Within DFT-LDA, bismuth cobaltite (space group P4mm) (at 6 GPa) (remark: doubtful) is found to have a density of states within about 0.2 eV of the Fermi level of 0.523 states/eV per atom.

C2HfNb (space group P4/mmm) was studied in DFT (PBE), where its density of states within about 0.2 eV of the Fermi level equals 0.303 states/eV per atom, its shear modulus (Hill average) equals 201.9 GPa, its Young's modulus (Hill average) equals 485.1 GPa, its elastic constant C11 equals 524.3 GPa, its elastic constant C12 equals 169.9 GPa and its elastic constant C13 equals 108.4 GPa.